First-principles data

Task: estimate the PBEsol result for orthorhombic PbSr2RhO5 (space group Immm).
Answer: calculated band gap Eg 0.0 eV

Q: What does HSE06 give for rhombohedral Mg4HgS5 (space group R-3m)?
A: The calculated band gap Eg is 1.8 eV.

Task: estimate the LAK result for orthorhombic V2WO8 (space group Cmm2) (+0.5% (001) biaxial strain).
Answer: calculated band gap Eg 1.3 eV

Q: What does HISS give for tetragonal EuCu4Sn2 (space group I4/mcm)?
A: The calculated band gap Eg is 0.0 eV.

Q: What does ωB97X give for hexagonal SrHOCl (space group P63mc)?
A: The calculated band gap Eg is 11.2 eV.

Q: What does HSE06+D3 give for B2ClBr5 (space group Pm)?
A: The calculated band gap Eg is 5.1 eV.

Task: estimate the PBEsol result for monoclinic SnSi3S8 (space group C2).
Answer: calculated band gap Eg 2.1 eV

Task: estimate the HSE06 result for rhombohedral CaAu4Bi2 (space group R-3m).
Answer: calculated band gap Eg 0.0 eV